Calculated properties

amorphous WO3 with 4.1 OH/nm² (model of the native oxide on W), full inhibitor layer of butanethiol (bound by BuSH + OH* → C4H9S* + H2O), 1.46 nm² cell, 4.1 molecules per nm² by ωB97M-V//r²SCAN+rVV10 (remark: r2SCAN+rVV10 missed its lab check on layers' densities and losses; one patch of a glass that a learned potential made; the full layer is unfavourable at 200 °C and 100 Pa; this layer may not form) => mean reaction energy per molecule 0.16 eV, reaction energy of putting back the most weakly held molecule 0.21 eV
cleavage of the Rh(SiH3)–CO bond in gas-phase Rh(SiH3)(CO) by B2GP-PLYP-D3(BJ)//ωB97X-D3(BJ) (remark: not checked against measurements) => bond dissociation energy at 0 K 2.57 eV
isolated system of one neutral silver atom and one neutral cesium atom, lowest electronic state found by scalar-relativistic r²SCAN => highest occupied orbital energy (1.4 Å apart) -3.15 eV, highest occupied orbital energy (1.5 Å apart) -3.12 eV, highest occupied orbital energy (1.6 Å apart) -3.10 eV, highest occupied orbital energy (1.8 Å apart) -3.12 eV, highest occupied orbital energy (2 Å apart) -3.19 eV, highest occupied orbital energy (2.2 Å apart) -3.26 eV
aqueous cleavage of the Si-O bond of Si(OSi(OH)3)2(OH)-OSi(OH)3 (a cluster model of SiO2) by acid hydrolysis with H3O⁺, 3 further explicit waters, etchant at 1 mol/L, associative path by ωB97M-V/SMD//B3LYP-D4 (remark: this method missed its lab check; in ωB97M-V/SMD it lies below a neighboring minimum, so is no barrier from that side; probably too high, as the hydronium must stay beside the bond) => Gibbs energy of the second transition state relative to the separated reactants (H transfer, 25 °C) 91.3 kJ/mol
Ru(0001) surface with a 1/4 ML p(2×2) oxygen adlayer in hcp hollow sites, Ta atom (bonded to 5 F, and to O of the surface) of intact adsorbed TaF5, coverage 0.99 per nm² by r²SCAN ΔSCF on r²SCAN+rVV10 geometries (remark: its lab check passed, but had no case like this; its calibration, in a metal, may not carry over; less sure for a transition metal in a compound) => core-level Ta 4f7/2 binding energy (from the Fermi level, calibrated to one measured line) 26.60 eV
fluorinated rutile GeO2(110), with 5.6 terminal F and 5.6 bridging F per nm², surface F atom (bonded to Ge; level with the surface's top heavy atom; one of 6 alike) by r²SCAN ΔSCF on r²SCAN+rVV10 geometries (remark: its lab check passed, but had no case like this) => core-level F 1s binding energy (from the vacuum level, calibrated to one measured line) 691.56 eV
o-HfO2 [Pca2_1], hydrogen–aluminum complex (H_i–Al_Hf), in its lowest form at each charge by DD-r²SCAN (remark: not checked against measurements) => relaxation volume (charge 0) -1.1 Å³, slope of the formation energy with tensile biaxial strain in the (001) plane (charge 0) 42 meV/%, slope of the formation energy with tensile strain under uniaxial stress along [100] (charge 0) -55 meV/%
amorphous-phase Ga2O3, Ga atom (neighbours O at 1.84, 1.86, 1.86, 1.94 and 2.10 Å; nearest metal Ga at 2.87 Å; 4.7 Å from the defect) at an O vacancy holding one H (charge 0; as H on metal; the missing O was bonded to 3 Ga; nearest metals Ga at 1.4 Å, Ga at 1.8 Å, Ga at 2.6 Å, Ga at 3.4 Å and Ga at 3.5 Å) by HSE06 on r²SCAN geometries (remark: not checked against measurements; a learned potential made the glass; this method's Ga and In couplings were 30 to 70% too small in two measured radicals; the isotropic part lacks core polarization; this form is never the stable one in HSE06) => isotropic ⁶⁹Ga hyperfine coupling 58.2 MHz, principal ⁶⁹Ga hyperfine value (smallest in size) 55.3 MHz, principal ⁶⁹Ga hyperfine value (middle in size) 55.5 MHz, principal ⁶⁹Ga hyperfine value (largest in size) 63.7 MHz
α-cristobalite SiO2(101) with 4.9 single silanols per nm², band of the Si-O stretch of OH bonded to Hf and Si (mixed with the motion of the slab's own bonds; one mode per cell) at the reacting site after the step O-HfCl3* + NH3 → O-HfCl2(NH2)* + HCl (earlier: HfCl4 binds at O-H and loses Cl as HCl), 1.6 nm² cell by DFT-PBEsol (remark: not checked against measurements; the product may have lower forms) => infrared intensity (per cell, field normal to the surface) 58 km/mol
amorphous multicomponent oxide with In, Ga and Zn cations in a mole ratio of 3:1:1, H atom (of a hydroxyl; nearest O at 0.969 and 2.37 Å; its O has In at 2.14 Å (which has 6 O), In at 2.34 Å (6 O), In at 2.43 Å (5 O)) at interstitial H (charge +1; as a hydroxyl; nearest metals In at 2.5 Å, In at 2.8 Å, In at 2.9 Å, In at 3.1 Å and In at 3.1 Å) by LAK on r²SCAN geometries (remark: such values missed their lab check, which had only other elements; a learned potential made the glass) => quadrupole coupling C_Q of ²H 0.292 MHz, field-gradient asymmetry η 0.04
bare (110) face of molybdenum, inhibitor layer of butanal (bound by butanal → C4H7O* + ½ H2), 1.54 nm² cell by rev-vdW-DF2//r²SCAN+rVV10 (remark: r2SCAN+rVV10 missed its lab check on layers' densities and losses) => reaction energy per added molecule (from 0 to 0.7 per nm²) -2.19 eV, reaction energy per added molecule (from 0.7 to 1.3 per nm²) -2.17 eV, reaction energy per added molecule (from 1.3 to 2 per nm²) -2.17 eV, reaction energy per added molecule (from 2 to 2.6 per nm²) -2.21 eV, reaction energy per added molecule (from 2.6 to 3.9 per nm²) -1.33 eV, reaction energy per added molecule (from 3.9 to 4.6 per nm²) -0.59 eV
a-In-Ga-O (cation ratio In:Ga = 1:5), In atom (neighbours O at 2.09, 2.11, 2.17, 2.18 and 2.24 Å; nearest metal Ga at 3.10 Å; 2.15 Å from the defect) at an O vacancy (charge +1; the missing O was bonded to 1 In and 2 Ga; nearest metals Ga at 1.8 Å, Ga at 2.0 Å, In at 2.1 Å, Ga at 3.6 Å and Ga at 3.6 Å) by HSE06 on r²SCAN geometries (remark: a learned potential made the glass; this form is never the stable one in HSE06) => net s spin on the atom (in its PAW sphere) 0.020 electrons, net p spin on the atom (in its PAW sphere) 0.016 electrons, net d spin on the atom (in its PAW sphere) 0.008 electrons
aqueous half-reaction [Ru(NH3)3(H2O)3]³⁺ + e⁻ ⇌ [Ru(NH3)3(H2O)3]²⁺ by PBE0-D3(BJ)/SMD//B3LYP-D4 with 12 explicit outer waters (remark: the method's mean absolute error on like measurements is 0.19 V) => standard reduction potential vs SHE 0.25 V
hydrogen interstitial defect in amorphous In-Ga-Zn oxide of metal composition In:Ga:Zn = 3:2:1, mean over 7 sites with 1 In + 1 Zn around the site by DFT-HSE06 (remark: a learned potential made the glass; not checked against measurements; in r2SCAN it would probably ionise first at some sites) => lowest single-hop barrier (charge -1, H moves among the metals) 0.79 eV
C14 Os2Y [P6_3/mmc], r2SCAN structure by LAK + Boltzmann transport with a constant mean free path (remark: not checked against measurements) => transverse orbital magnetoresistance Δρ/ρ (averaged over three axes, with field times mean free path at 100 T nm) 1.4 %, transverse orbital magnetoresistance Δρ/ρ (averaged over three axes, with field times mean free path at 1000 T nm) 47 %, longitudinal orbital magnetoresistance Δρ/ρ (averaged over three axes, with field times mean free path at 100 T nm) 0.55 %, longitudinal orbital magnetoresistance Δρ/ρ (averaged over three axes, with field times mean free path at 1000 T nm) 12 %
reaction Rh(EtCp)(cod)* + O* → Rh(cyclo[C(CHCH3)CHCHCHCH])(cod)* + OH* on Rh(111), cod: 1,5-cyclooctadiene by RPBE//rev-vdW-DF2 (remark: the barrier may be too low, as DFT didn't follow the whole path) => activation barrier from the separately adsorbed reactants 1.14 eV